DFT results

- Pd2KGe (P6_3/mmc, no. 194): DFT-r2SCAN bulk modulus 43 GPa
- CuTi5Sb3 (P6_3/mcm, no. 193): DFT-r2SCAN net magnetic moment 0.00 μB/atom
- orthorhombic zinc tantalate: DFT-HSE06 static dielectric constant 39.2; vs expt.: static permittivity = 37.6 (ceramic, microwave frequency)
- Al8Cr5 (I4/m, no. 87): DFT-r2SCAN density 4.10 g/cm³, energy above competing phases 111 meV/atom, cohesive energy 3.66 eV/atom, states at Fermi level 0.44 per eV per atom; vs expt.: Al8Cr5 (γ, R3m): density = 4.22 g/cm³ (quenched from 1215 C, measured density)
- Ga2BeGeAs4 (I-42m, no. 121): r2SCAN+rVV10 binding energy of a hydrogen-like donor 18.4 meV, orbital radius of a hydrogen-like donor 30.7 Å, static permittivity that screens a point charge 12.7
- Mo7Hf (C2/m, no. 12), (0 1 1) surface plane: DFT-r2SCAN surface energy 2.84 J/m2
- Co5MnHf2B2 (P4/mbm, no. 127): DFT-r2SCAN bulk modulus 215 GPa
- AlSi12C12NH (P-3m1, no. 164): r2SCAN+rVV10 calculated excess of a free layer's least direct gap over its band gap 0.03 eV, depth of a free layer's highest filled level below the vacuum's 1.27 eV, step in the vacuum level across a free layer 0.00 eV, calculated excess of a free layer's band gap over the crystal's 0.21 eV, net moment of a free layer 0 μB per nm²
- CuCoVO6 (P21): DFT-r2SCAN net magnetic moment 0.00 μB/atom
- Bi2NiLa4 (I-42d, no. 122), (3 0 1) surface plane, no spin: DFT-PBEsol surface energy 0.85 J/m2
- In2PtK4 (P-3m1, no. 164): r2SCAN+rVV10 shear modulus 4 GPa, Young's modulus 11 GPa
- HfZn16Cd15SiTe31 (Cm, no. 8), (1 1 -1) surface plane: DFT-r2SCAN surface energy 0.28 J/m2
- In2TeS4 (I4/m, no. 87): r2SCAN+rVV10 shear modulus 18 GPa, Young's modulus 45 GPa
- AlScPbS4 (C2/m, no. 12): DFT-r2SCAN volume 24.6 Å³/atom
- BiRu3Sb5 (Pc, no. 7): DFT-HSE06 calculated band gap 0.42 eV
- AuPdY3 (R3, no. 146): DFT-r2SCAN net magnetic moment 0.00 μB/atom